Ga4 S5 Se3 (P1, triclinic), biaxially strained by -1.2% in the (001) plane by PET-OMat-S (machine-learned potential) → volume 25.5 Å³ per atom